Simulation summary

## Sc-substituted m-phase HfO2 (P21/c) with a Sc cation fraction of 6.25% and a compensating O-vacancy fraction of 1.56%, in-plane lattice fixed to the polar phase's (111) plane at -1% biaxial strain, most stable orientation of this phase, one Hf30Sc2O63 special quasirandom structure
r²SCAN+rVV10 results
remark: not checked against measurements; the monoclinic phase is strongly distorted
mean static dielectric constant at fixed strain: 21.5
clamped static ε_⊥, with the long axis at approx. 55° and the twofold axis at approx. 55° to the film normal and the normal within its acute angle: 20.4
mean electronic dielectric constant: 4.54
smallest principal value of ε_r^S (static): 15.1
intermediate principal clamped static permittivity ε^S: 20.6
highest principal component of the static clamped-strain permittivity: 28.9

## amorphous indium gallium zinc oxide with an atomic ratio of In:Ga:Zn = 2:2:1, O atom (bonded to 1 In and 2 Ga at 1.86 to 2.14 Å), non-defective cell, melt-quench realization 6
HSE06 on r²SCAN geometries results
remark: such values missed their lab check; a learned potential made the glass
¹⁷O NMR quadrupolar coupling parameter C_Q: 3.53 MHz

## Σ11 (110) twist grain boundary in bcc Mo
PBEsol results
remark: not checked against measurements
work of separation of the interface: 5.21 J/m^2

## α-molybdenum disilicide (space group I4/mmm), Li_Mo center
r2SCAN results
remark: not checked against measurements
defect relaxation volume: 1.1 Å^3
dE_f/dε for biaxial strain in the (001) plane, tension positive: -25 meV/%
strain coefficient of the formation energy for uniaxial stress along [100], tension positive: -9 meV/%

## non-crystalline Si3N4 with 4.3 surface NH2 and 4.3 surface NH per square nanometer, RuO4 adsorbed on a full inhibitor layer of butanoic acid (bound by nPrCOOH + NH2* → C4H7O2* + NH3; 4.3 per nm²), supercell area of 1.16 nm²
r²SCAN+rVV10 results
remark: one patch of a glass that a learned potential made; the slab has a lower form
shortest ruthenium–oxygen distance, from the molecule to an inhibitor: 3.20 Å
height of the precursor's Ru relative to the undisturbed layer's topmost non-H atom: -0.9 Å
net Bader charge of the adsorbed molecule: -0.11 e

## the gas-phase dissociation TiF4(C2H4)⁺ (in loosely held pieces) → TiF3(C2H4) + F⁺
ωB97M-V//ωB97X-D3(BJ) results
remark: not checked against measurements
0 K dissociation energy: 12.54 eV

## adsorbate-free Ru(0001), band of the Ru-S stretch of S bonded to C and three Ru (mixed with the skeletal bend at Ru bonded to 9 Ru and S; skeletal bend at S bonded to C and three Ru; the higher in wavenumber of 2 such; one mode per cell) at the reacting site after the step EtSH → SEt* + H* (EtSH dissociates at a bond to H), simulation cell of 1.0 nm²
PBEsol results
remark: not checked against measurements; the product may have lower forms
out-of-plane IR intensity per cell: 0.0 km/mol

## InGaZnO4 (space group P2/m), Se on O's site, with its cations ordered, on the O site with 2 Ga + 2 Zn neighbours at a mean 2.03 Å, net spin 0 μB at charge +2 and 1 μB at charge +1
HISS results
remark: one charge is never the lowest (negative U)
configuration coordinate displacement ΔQ for the +2/+1 transition: 10.96 amu^½ Å
ΔR_max between charge states +2 and +1: 0.78 Å